Calculated properties

HgAg4Si2S7 [Cc] by DFT (r2SCAN) (remark: signs depend on the cell's orientation) -> d31 8.2 pC/N, d32 -11.6 pC/N, d33 -0.2 pC/N, d35 38.2 pC/N